Calculated properties

* Mg8Ga4TiO16 in P-1: DFT-r2SCAN volume 10.1 Å³ per atom
* Al3 Sc2 in Fdd2: DFT-r2SCAN energy of formation -0.45 eV per atom
* As1 S2 Sb2 in C2/m: G₀W₀@r²SCAN (with r²SCAN's spin-orbit coupling added) theoretical least direct gap by G0W0 with spin-orbit coupling 0.81 eV, theoretical excess of the least direct gap over the band gap by G0W0 with spin-orbit coupling 0.19 eV
* Al5 Li1(20-21) in P6/mmm: r²SCAN+rVV10 work function 4.11 eV